- Y2TaRu5B2 (P4/mbm, no. 127): DFT-r2SCAN density 10.20 g cm⁻³, E_compound − E_competing phases -28 meV per atom, energy of cohesion 6.55 eV/atom, DOS at the Fermi level 0.56 per eV per atom
- Mg8Hg3ReS12 (P1, no. 1): DFT-r2SCAN density 4.04 g cm⁻³, E_compound − E_competing phases 207 meV per atom, energy of cohesion 3.45 eV/atom